According to r²SCAN, Mg<sub>2</sub>Mn<sub>2</sub>Ta<sub>2</sub>O<sub>9</sub> (#165) has a largest site-resolved magnetic moment of 4.13 μ_B, a magnetization of 0.00 T and an energy by which FM order is favored over the best competing order of -45 meV per magnetic atom.
At the r2SCAN+U level, In11Mo12SbO48 (C2/m) (remark: the magnetic order is undecided) shows a largest site-resolved magnetic moment of 1.06 μ_B, a magnetization of 0.03 T and an energy by which FM order is favored over the best competing order of 0.0 meV per magnetic atom.